{"formula": "product complex of the gas-phase ligand exchange Ni(CH2CHCH2)Cp + SiCl4 → NiCpCl + SiCl3CH2CHCH2", "case": "singlet", "xc": "ωB97M-V//ωB97X-D3(BJ)", "remark": "not checked against measurements", "ΔH_298 with respect to the isolated reactants [kJ/mol]": -32.8}
{"formula": "the reactant complex of the gas-phase protolysis Ti(CH3CH(CH3)O)4 + HCOOH → Ti(CH3CH(CH3)O)3(HCOO) + CH3CH(CH3)OH", "case": "singlet", "xc": "PBE0-D3(BJ)//ωB97X-D3(BJ)", "remark": "not checked against measurements", "ΔH_298 with respect to the isolated reactants [kJ/mol]": -63.4}
{"formula": "product complex of the gas-phase abstraction Co(acac)2 + O → Co(CH3C(O)CHC(CH2)O)(acac) + OH", "case": "sextet; acac: acetylacetonate", "xc": "PW6B95-D3(BJ)//ωB97X-D3(BJ)", "remark": "not checked against measurements", "ΔH_298 with respect to the isolated reactants [kJ/mol]": -164.7}
{"formula": "pre-reactive complex of the abstraction RhH(CO)4 + CF3 → Rh(CO)4 + CHF3 in the gas phase", "case": "doublet", "xc": "PW6B95-D3(BJ)//ωB97X-D3(BJ)", "remark": "not checked against measurements", "ΔH_298 with respect to the isolated reactants [kJ/mol]": -3.5}
{"formula": "reactant-side complex (gas-phase silylation, CoCl2 + Si2H6 → Co(SiH3)Cl + SiH3Cl)", "case": "quartet", "xc": "PW6B95-D3(BJ)//ωB97X-D3(BJ)", "remark": "not checked against measurements", "ΔH_298 with respect to the isolated reactants [kJ/mol]": -44.2}
{"formula": "product complex of the gas-phase ligand exchange Cu(acac)2 + Al(C2H5)3 → Cu(C2H5)(acac) + Al(C2H5)2(acac)", "case": "doublet; acac: acetylacetonate", "xc": "r²SCAN-D4//ωB97X-D3(BJ)", "remark": "not checked against measurements", "ΔH_298 with respect to the isolated reactants [kJ/mol]": -154.4}
{"formula": "reactant complex of the gas-phase reaction Hf(CH3O)(MeCp)2(CH3) + HOSiH2OSiH2OH → Hf(OSiH2OSiH2OH)(CH3O)(MeCp)(CH3) + MeCpH", "case": "singlet; path: direct proton transfer from the second OH; second reactant: a molecular model of a pair of neighbouring silanols; surface modeled: silica; MeCpH: 1-methylcyclopentadiene", "xc": "r²SCAN-D4//ωB97X-D3(BJ)", "remark": "not checked against measurements", "ΔH_298 with respect to the isolated reactants [kJ/mol]": -57.6}
{"formula": "reactant complex of the gas-phase abstraction TaH3Cp2 + O → TaH2Cp2 + OH", "case": "triplet", "xc": "ωB97M-V//ωB97X-D3(BJ)", "remark": "not checked against measurements; strong spin-orbit coupling is left out", "ΔH_298 with respect to the isolated reactants [kJ/mol]": -19.1}
{"formula": "pre-reactive complex of the abstraction WOF4 + GeH3 → WOF3 + GeH3F in the gas phase", "case": "doublet", "xc": "PBE0-D3(BJ)//ωB97X-D3(BJ)", "remark": "not checked against measurements; strong spin-orbit coupling is left out", "ΔH_298 with respect to the isolated reactants [kJ/mol]": -21.5}
{"formula": "reactant complex of the gas-phase oxidative addition RhCp(CO) + HBr → RhHCpBr(CO)", "case": "singlet", "xc": "r²SCAN-D4//ωB97X-D3(BJ)", "remark": "not checked against measurements", "ΔH_298 with respect to the isolated reactants [kJ/mol]": -81.7}
{"formula": "reactant complex of the gas-phase abstraction Sc(Me-amd)Cp2 + OH → Sc(CH3NC(CH3)NCH2)Cp2 + H2O", "case": "doublet; Me-amd: N,N'-dimethylacetamidinate", "xc": "PBE0-D3(BJ)//ωB97X-D3(BJ)", "remark": "not checked against measurements", "ΔH_298 with respect to the isolated reactants [kJ/mol]": -131.7}
{"formula": "product complex of the gas-phase ligand exchange Rh(C2H4)2(acac) + GeH4 → RhH(C2H4)2 + GeH3OC(CH3)(CHC(CH3)(O))", "case": "singlet; acac: acetylacetonate", "xc": "ωB97M-V//ωB97X-D3(BJ)", "remark": "not checked against measurements", "ΔH_298 with respect to the isolated reactants [kJ/mol]": 70.4}
{"formula": "pre-reaction complex of the gas-phase protolysis Ti(CH3O)Br3 + CH3OH → Ti(CH3O)2Br2 + HBr", "case": "singlet", "xc": "r²SCAN-D4//ωB97X-D3(BJ)", "remark": "not checked against measurements", "ΔH_298 with respect to the isolated reactants [kJ/mol]": -53.5}
{"formula": "the product complex of the gas-phase ligand exchange SiH3N(CH3)2 + In(CH3)3 → SiH2(CH3)(N(CH3)2) + InH(CH3)2", "case": "singlet", "xc": "PBE0-D3(BJ)//ωB97X-D3(BJ)", "remark": "not checked against measurements", "ΔH_298 with respect to the isolated reactants [kJ/mol]": -92.3}
{"formula": "the product complex of the gas-phase abstraction InCl3 + GeH3 → InCl2 + GeH3Cl", "case": "doublet", "xc": "r²SCAN-D4//ωB97X-D3(BJ)", "remark": "not checked against measurements", "ΔH_298 with respect to the isolated reactants [kJ/mol]": -89.3}
{"formula": "product complex of the gas-phase abstraction Cu(iPr-amd) + O → Cu(CH3CH(CH2)NC(CH3)NCH(CH3)CH3) + OH", "case": "triplet; iPr-amd: N,N'-diisopropylacetamidinate", "xc": "ωB97M-V//ωB97X-D3(BJ)", "remark": "not checked against measurements", "ΔH_298 with respect to the isolated reactants [kJ/mol]": -283.6}
{"formula": "the reactant complex of the gas-phase ligand exchange Ir(acac)3 + AlH3 → IrH(acac)2 + AlH2(acac)", "case": "singlet; acac: acetylacetonate", "xc": "ωB97M-V//ωB97X-D3(BJ)", "remark": "not checked against measurements", "ΔH_298 with respect to the isolated reactants [kJ/mol]": -90.8}
{"formula": "intermediate of the gas-phase reaction Ru(EtCp)(dmpd) + Si(NH2)4 → Ru(EtCp)(NH2) + Si(NH2)3(CH(C(CH2)(CH3))2)", "case": "singlet, with both the old and the new bonds; second reactant: a molecular model of an amino group; surface modeled: silicon nitride; dmpd: 2,4-dimethylpentadienyl", "xc": "r²SCAN-D4//ωB97X-D3(BJ)", "remark": "not checked against measurements", "ΔH_298 with respect to the isolated reactants [kJ/mol]": 107.4}
{"formula": "pre-reaction complex of the gas-phase protolysis Al(C2H5)3 + CH3SH → Al(C2H5)2(CH3S) + C2H6", "case": "singlet", "xc": "PW6B95-D3(BJ)//ωB97X-D3(BJ)", "remark": "not checked against measurements", "ΔH_298 with respect to the isolated reactants [kJ/mol]": -63.3}
{"formula": "gas-phase WH2(O)Cl2···BH3 adduct formed prior to ligand exchange to WH3(O)Cl and BH2Cl", "case": "singlet", "xc": "PBE0-D3(BJ)//ωB97X-D3(BJ)", "remark": "not checked against measurements", "ΔH_298 with respect to the isolated reactants [kJ/mol]": -104.1}
{"formula": "pre-reaction complex of the gas-phase protolysis RuCl2(CO)3 + HCOOH → Ru(HCOO)Cl(CO)3 + HCl", "case": "singlet", "xc": "PW6B95-D3(BJ)//ωB97X-D3(BJ)", "remark": "not checked against measurements", "ΔH_298 with respect to the isolated reactants [kJ/mol]": -127.9}
{"formula": "the reactant complex of the gas-phase ligand exchange HfH2(CH3O)2 + BH3 → HfH3(CH3O) + BH2OCH3", "case": "singlet", "xc": "r²SCAN-D4//ωB97X-D3(BJ)", "remark": "not checked against measurements", "ΔH_298 with respect to the isolated reactants [kJ/mol]": -235.8}
{"formula": "product complex of the gas-phase silylation Sc(acac)3 + SiH4 → Sc(SiH3)(acac)2 + Hacac", "case": "singlet; Hacac: acetylacetone (enol), acac: acetylacetonate", "xc": "r²SCAN-D4//ωB97X-D3(BJ)", "remark": "not checked against measurements", "ΔH_298 with respect to the isolated reactants [kJ/mol]": 174.6}
{"formula": "encounter complex of Co(CO)3 and CH4 en route to the oxidative-addition product CoH(CH3)(CO)3 in the gas phase", "case": "doublet", "xc": "PW6B95-D3(BJ)//ωB97X-D3(BJ)", "remark": "not checked against measurements", "ΔH_298 with respect to the isolated reactants [kJ/mol]": 7.4}
{"formula": "reactant complex of the gas-phase abstraction Ir(Me-amd)(CO)2 + OH → Ir(CH3NC(CH3)NCH2)(CO)2 + H2O", "case": "doublet; Me-amd: N,N'-dimethylacetamidinate", "xc": "PW6B95-D3(BJ)//ωB97X-D3(BJ)", "remark": "not checked against measurements", "ΔH_298 with respect to the isolated reactants [kJ/mol]": -114.4}
{"formula": "gas-phase Nb(CH3)3Cl2···Zn(C2H5)2 adduct formed prior to ligand exchange to Nb(C2H5)(CH3)2Cl2 and Zn(C2H5)(CH3)", "case": "singlet", "xc": "r²SCAN-D4//ωB97X-D3(BJ)", "remark": "not checked against measurements", "ΔH_298 with respect to the isolated reactants [kJ/mol]": -20.1}
{"formula": "product complex of the vapor-phase ligand redistribution VCl4 + Al(C2H5)3 → V(C2H5)Cl3 + Al(C2H5)2Cl", "case": "doublet", "xc": "ωB97M-V//ωB97X-D3(BJ)", "remark": "not checked against measurements", "ΔH_298 with respect to the isolated reactants [kJ/mol]": -164.4}
{"formula": "product complex of the vapor-phase ligand redistribution RuHF4 + AlH3 → RuH2F3 + AlH2F", "case": "quartet", "xc": "r²SCAN-D4//ωB97X-D3(BJ) (ωB97X-V for some structures)", "remark": "not checked against measurements", "ΔH_298 with respect to the isolated reactants [kJ/mol]": -195.4}
{"formula": "pre-reaction complex of the gas-phase protolysis SiH2I2 + (CH3)2NNH2 → SiHI2NHN(CH3)2 + H2", "case": "singlet", "xc": "PBE0-D3(BJ)//ωB97X-D3(BJ)", "remark": "not checked against measurements", "ΔH_298 with respect to the isolated reactants [kJ/mol]": -31.9}
{"formula": "reactant complex of the gas-phase protolysis WH2Cp2 + CH3CH2OH → WH2(CH3CH2O)Cp + CpH", "case": "singlet", "xc": "PBE0-D3(BJ)//ωB97X-D3(BJ)", "remark": "not checked against measurements", "ΔH_298 with respect to the isolated reactants [kJ/mol]": -31.8}
{"formula": "post-reaction complex of the silylation MoOF4 + SiHCl3 → MoO(SiCl3)F3 + HF in the gas phase", "case": "singlet", "xc": "PBE0-D3(BJ)//ωB97X-D3(BJ)", "remark": "not checked against measurements", "ΔH_298 with respect to the isolated reactants [kJ/mol]": 60.8}
{"formula": "precursor complex for the gas-phase MoCl4 + SiHCl → Mo(SiHCl2)Cl3 insertion", "case": "triplet", "xc": "PBE0-D3(BJ)//ωB97X-D3(BJ)", "remark": "not checked against measurements", "ΔH_298 with respect to the isolated reactants [kJ/mol]": -95.7}